Computed values

clean InAs(110), reaction Zn(C2H5)2(g) → ZnC2H5* + C2H5* (dissociative adsorption; ZnC2H5 goes to the As atom and C2H5 to the In atom) at two bonded surface atoms (bare In and bare As), 1.57 nm² cell
functional: r2SCAN+rVV10
R(Zn-As) in the transition-state geometry, new bond: 2.47 Å
R(C-In) in the transition-state geometry, new bond: 2.36 Å
R(Zn-C) in the transition-state geometry, bond broken: 2.35 Å
lower bound on the TS imaginary frequency: 78 cm⁻¹

hexagonal Ti2AlC [P6_3/mmc, No. 194], vacancy-mediated migration of Y, substitutional on the Al site, paired with V_Al
functional: optB86b-vdW on r2SCAN geometries
remark: the same calculation in r2SCAN missed its lab check
activation energy for diffusion with a frozen-in vacancy concentration: 0.83 eV

In-Zn-O in the amorphous phase (In:Zn at. ratio 1:2), O atom (bonded to 4 In; 2.49 Å from the defect) at an O vacancy holding one H (charge +1; as H on metal; the missing O was bonded to 2 In and 2 Zn; nearest metals Zn at 1.9 Å, In at 2.1 Å, In at 2.2 Å, Zn at 2.7 Å and Zn at 3.4 Å)
functional: LAK on r2SCAN geometries
remark: such values missed their lab check; a learned potential made the glass; includes a lasting rearrangement of the glass
C_Q(¹⁷O): 2.69 MHz

a-InGaZnO (In:Ga:Zn = 1:4:1), Ga atom (bonded to 4 O; 3.19 Å from the defect) at an O vacancy holding one H (charge -1; as H on metal; the missing O was bonded to 2 Ga and 1 Zn; nearest metals Zn at 1.6 Å, Ga at 1.7 Å, Ga at 1.9 Å, Ga at 3.2 Å and Ga at 3.2 Å)
functional: HSE06 on r2SCAN geometries
remark: such values missed their lab check; a learned potential made the glass; metals trap two of the electrons, and in HSE06 such forms are almost never as stable as charge +1
⁷¹Ga C_Q: -13.2 MHz

Co adatom on pseudomorphic 2 ML Mo/Ru(0001)
functional: RPBE
remark: the same calculation in r2SCAN+rVV10 missed its lab check on metal adatoms; functionals disagree on its spin; the added element's arrangement is assumed
adatom adsorption energy, E_ads = E(slab+atom) − E(slab) − E(atom): -3.806 eV

diffusion of the interstitial H along the coincidence interface of NiAl(110) with O-terminated α-quartz SiO2(0001), matched at 15:8 surface cells, rotated by 30°, SiO2 strained by 2.9% and 0.8%
functional: PBEsol
remark: the same calculation in r2SCAN missed its lab check; an idealized interface; some host atoms leave their sites in the lowest form
energy of the defect at the boundary minus that of the same defect in bulk NiAl: -1.25 eV

the reaction cyclo[CH(Si)CHCHCHCH]* → (Cp)* + Si* on Si-terminated HfSi(210) (axes b < c < a)
functional: r2SCAN+rVV10//rev-vdW-DF2
remark: not checked against measurements
reaction energy relative to isolated adsorbed species, without coadsorbate interactions: -0.92 eV

θ-Al2O3 [C2/m, No. 12], Zn_i, lowest-energy state along the hop path
functional: r2SCAN
remark: a rival form or path lies close; not checked against measurements
V_rel (q = 0): 17.6 Å³

transition state of the gas-phase silylation Co(acac)2 + Si2H6 → Co(SiH3)(acac) + SiH3OC(CH3)(CHC(CH3)(O)), quartet path; acac: acetylacetonate
functional: ωB97X-D3(BJ)
d(Si–O) of the forming bond: 1.83 Å
Mayer bond index for the forming Si-O bond: 0.61

Si0.5Ge0.5(100) 2×1 with a single Cl bonded to each dimer atom, etch step H(g) → H (on its neighbour Si), with the surface's Si-Si parted (the first reaction of H• near the Si-Si back bond of (*Ge)(*GeCl)(*Si)SiCl), simulation cell with a 1.22 nm² cross-section parallel to the surface
functional: HSE06-D3(BJ)//r2SCAN+rVV10
remark: not checked against measurements; one random arrangement of the alloy
E_ads of the reactant prior to reaction (more negative = stronger binding): -0.02 eV
reaction energy relative to the separated reactants: -0.95 eV

gas-phase dissociation Sb(tBu)Cl2 → Sb(tBu)Cl + Cl
functional: r2SCAN-D4//ωB97X-D3(BJ)
remark: not checked against measurements
ΔE_diss(0 K): 3.50 eV

gas-phase dissociative ionization e⁻ + BMe2(dmae) → BMe2⁺ + dmae + 2 e⁻, dmae: 2-dimethylaminoethoxo
functional: ωB97M-V//ωB97X-D3(BJ)
remark: not checked against measurements
thermochemical onset at 0 K: 11.84 eV

tetragonal HfSiO4 [I4_1/amd, No. 141], Y_Hf-Al_Si complex, charge -1, spin 1/2, about Cs symmetry, nucleus: Si with 4 O at 1.62 to 1.63 Å, 3.49 Å from the atom with the most spin, mean of 2 alike
functional: HSE06
spin density integrated over the atom's Voronoi cell: 0.000 electrons

hexagonal AlN [P6_3mc, No. 186], V_N at the perfect basal screw dislocation, Burgers vector 1/3⟨11-20⟩, line along ⟨11-20⟩, core structure: shuffle set, in the middle of a six-membered ring, one defect per 12.4 Å of line
functional: r2SCAN
remark: this method missed its lab check in Si
dislocation binding energy of the defect with charge +1, positive if attractive: 1.28 eV
dislocation binding energy of the defect with charge +3, positive if attractive: 2.75 eV
dislocation binding energy of the defect with charge +2, positive if attractive: 1.83 eV
dislocation binding energy of the defect with charge 0, positive if attractive: 2.05 eV
dislocation binding energy of the defect with charge -1, positive if attractive: 3.08 eV
dislocation binding energy of the defect with charge -2, positive if attractive: 3.23 eV

protonolysis reaction RuHCl(CO)3(g) + H2(g) → RuH2(CO)3(g) + HCl(g)
functional: ωB97X-D3(BJ)
reacting Ru-Cl bond length in reactant 1: 2.33 Å
Ru–Cl Mayer bond order in the first reactant (reacting bond): 0.82
q(Ru) (Hirshfeld, reactant 1): 0.27 e
reacting H–H bond distance in reactant 2: 0.76 Å
Mayer bond index of the reacting H–H bond of the second reactant: 1.00

gaseous BMe2(O2CH), name: (formato)dimethylborane
functional: binary-encounter-Bethe (BEB) theory on G0W0 levels//ωB97X-D3(BJ)
remark: not checked against measurements
12 eV total electron ionisation (EI) cross-section: 0.0568 Å²
15 eV total electron ionisation (EI) cross-section: 1.06 Å²
20 eV total electron ionisation (EI) cross-section: 3.78 Å²
30 eV total electron ionisation (EI) cross-section: 8.12 Å²
50 eV total electron ionisation (EI) cross-section: 12.0 Å²
70 eV total electron ionisation (EI) cross-section: 13.0 Å²

orthorhombic Si2CN4 [Aea2, No. 41], Ga_C
functional: r2SCAN with HSE06 band edges + a polaron self-interaction correction
remark: such peaks were too low in GaN; this method missed its lab check on levels
E_em (radiative e⁻ capture, initial charge 0): 2.86 eV

S/Cu(110) at a coverage of 16.7 atoms/nm², recoil ejection of S from the surface, T = 0 K, cell area A = 0.72 nm², outward recoil ⊥ surface, outermost S bound to 4 substrate Cu atoms
functional: r2SCAN+rVV10 on r2SCAN geometries
remark: the same calculation in r2SCAN missed its lab check on differences between elements' cohesive energies
unrelaxed binding energy of S (cost of removal as a neutral atom, all atoms fixed): 5.31 eV

aqueous cleavage of the Si-H bond of Si(OSiH3)2(SiH3)-H (a cluster model of silicon's native oxide) by acid hydrolysis with H3O⁺, 1 M etchant, +3 explicit H2O, direct reaction, no adduct formed
functional: ωB97M-V/SMD//B3LYP-D4
remark: this method missed its lab check; probably too high, as the hydronium must stay beside the bond
Gibbs energy change ΔG for forming the prereaction complex from the separated reactants at 25 °C: 44.2 kJ mol⁻¹
ΔG(separated reactants → TS) at 25 °C for Si–H rupture accompanied by Si–O formation and 3 H transfers: 122.6 kJ mol⁻¹
ΔG_PC relative to isolated reactants (T = 25 °C): -43.0 kJ mol⁻¹

YAl<sub>3</sub>N<sub>4</sub> (yttrium aluminum nitride) [#8], substitutional Bi on the Al site, ordered compound, not a random alloy, Wyckoff site 2a, 4 × N at d<sub>avg</sub> = 1.96 Å
functional: G0W0 from r2SCAN + r2SCAN relaxation energies
remark: spin-orbit coupling matters here, and is left out; the host's gap may be too narrow; not converged with the cell's size; not checked against measurements
trap level E_t − E_v (+2/+1): 0.87 eV
trap level E_t − E_v (+1/0): 1.43 eV

a-InGaZnO (In:Ga:Zn = 1:1:2), O atom (neighbours Ga at 1.85 Å (which has 4 O), Ga at 1.87 Å (4 O), Zn at 1.89 Å (4 O); 3.71 Å from the defect) at an O vacancy (charge 0; the missing O was bonded to 2 Ga and 1 Zn; nearest metals Zn at 1.5 Å, Ga at 1.8 Å, Ga at 2.1 Å, Zn at 3.1 Å and Zn at 3.3 Å)
functional: LAK ΔSCF on r2SCAN geometries
remark: not checked against measurements; a learned potential made the glass; includes a lasting rearrangement of the glass
ΔBE(O 1s) relative to the O mean in the defect-free film: 0.32 eV

acetylacetonate loss Rh(acac)(CO)2* → Rh(CO)2* + acac* over Rh(211) carrying a preadsorbed O layer of 7.9 per nm², 1.78 nm² cell, acac: acetylacetonate
functional: harmonic transition-state theory on optB88-vdW//rev-vdW-DF2
remark: the same calculation in rev-vdW-DF2 missed its lab check on clean surfaces' barriers; the surface itself rearranges; DFT didn't follow the whole path; may be too fast, as any rise to the separated fragments isn't counted
base-10 logarithm of the forward reaction rate constant in s⁻¹ at 200 °C: 5.3
base-10 logarithm of the forward reaction rate constant in s⁻¹ at 300 °C: 6.5
base-10 logarithm of the forward reaction rate constant in s⁻¹ at 400 °C: 7.4
log10 of the reactive sticking coefficient at 300 °C, neglecting site blocking by the layer: 0.0

an N vacancy with added O near the interface of SiO2 on GaN(1-100), 0.5 Å into the GaN from interface 1
functional: HISS
remark: one site in one model; not checked against measurements
binding energy with respect to atomic O (positive = exothermic binding), q = -1 → -1: 7.63 eV
E_b vs. free O atom (E_F = E_c of GaN, > 0 if bound): 7.63 eV

otherwise adsorbate-free Ge(001)-(2×1), reaction PHC(CH3)3* → PC(CH3)3* + H* (decomposition of an adsorbed fragment; the group's H moves to a surface Ge atom that is bonded to its site, and its P atom bonds to a surface Ge atom that is bonded to its site) at neighbouring atoms of two dimers in one row (Ge-PHC(CH3)3 and Ge-H), cell cross-section 2.56 nm² parallel to the surface
functional: HSE06-D3(BJ)//r2SCAN+rVV10
remark: r2SCAN+rVV10 missed its lab check on barriers
barrier height: 0.95 eV
activation energy for the back reaction: 0.81 eV

gaseous AlCl2(iPr-amd), name: dichloro(N,N'-diisopropylacetamidinato)aluminium
functional: G0W0@ωB97X-D3(BJ)//ωB97X-D3(BJ)
remark: not checked against measurements
binding energy of the occupied level numbered 26 from the HOMO, degenerate sets counted once: 27.5 eV
binding energy of the occupied level numbered 27 from the HOMO, degenerate sets counted once: 30.1 eV

Ir_Si defect in the topmost plane of the Si-terminated (110) surface of Mo3Si
functional: rev-vdW-DF2
remark: this method missed its lab check on pure metals
E_f(Ir_Si) with respect to solid Ir and Si: 1.87 eV
energy of segregation from the corresponding site 3.2 Å deep to this site (negative if favorable): 0.89 eV

MeOH adsorbed on bare WC(0001), ending in W, molecular adsorption, coverage 1.14 nm⁻²
functional: rev-vdW-DF2
shortest O-W bond length between adsorbate and surface: 2.27 Å

solid Ti(C9H15N2)(C5H5)Cl2 (C9H15N2 has SMILES CC(C)c1cc(C(C)C)[n-]n1), P21/c molecular crystal with 12 formula units in the primitive unit cell
functional: rev-vdW-DF2
mass per unit volume: 1.410 g/cm³
length of the crystallographic unique axis: 14.976 Å

α-cristobalite SiO2(101) with 4.9 single silanols per nm², band of the bend of NH bonded to Hf and N (the lower in wavenumber of 2 such; one mode per cell) at the reacting site after the step O-HfCl3* + Me2NNH2 → O-HfCl2(NHNMe2)* + HCl (earlier: HfCl4 binds at O-H and loses Cl as HCl), 1.6 nm² cell
functional: r2SCAN+rVV10
remark: not checked against measurements; the product may have lower forms; less sure, as it couples to atoms that were held
IR intensity per cell with the field normal to the surface: 38 km/mol

m-HfO2, Sc_Hf-C_O complex, charge +2, spin 1/2, on the O site with 3 Hf at a mean 2.08 Å, about C1 symmetry, nucleus: O with 4 Hf at 2.11 to 2.29 Å, 2.54 Å from the atom with the most spin
functional: r2SCAN on HSE06 geometries
oxygen-17 quadrupole coupling constant (QCC): -1.00 MHz
spin density integrated over the atom's Voronoi cell: 0.023 electrons

clean Si0.75Ge0.25(001)-(2×1) surface of a layer commensurate with the silicon lattice (−1.0% in-plane strain), reaction N (adatom) + Si (top layer) → N (top layer) + Si (adatom) (an adatom's exchange into the top layer), cell cross-section 2.36 nm² parallel to the surface
functional: transition-state theory on r2SCAN+rVV10
remark: not checked against measurements; may be too high, as neighbouring dimers tilt alike at a saddle; one random arrangement of the alloy
log10(k/s⁻¹) at 400 °C: 6.4
log10(k/s⁻¹) at 600 °C: 7.9
log10(k/s⁻¹) at 800 °C: 8.9
log10(k/s⁻¹) at 1000 °C: 9.5

substitutionally Si-doped MgZnO2 (Pmc21), Si_Zn on 3.12% of the Zn sites, 6.6×10²⁰ cm⁻³, ordered alloy supercell, periodic charge-neutral doping, pristine r2SCAN lattice constants, SOC not included
functional: r2SCAN
remark: not checked against measurements
energy of the lowest VBM-derived level in the doped crystal relative to the undoped VBM: -0.144 eV
Bloch spectral weight of the lowest level of the split VBM: 8 %
shift caused by doping in the second lowest of the levels split from the top of the valence band: -0.072 eV
weight of the second-lowest split VBM level in the spectral function: 26 %
doping shift of the third-lowest level of the split valence-band edge: 0.074 eV
spectral weight of the third-lowest level of the split top of the valence band: 56 %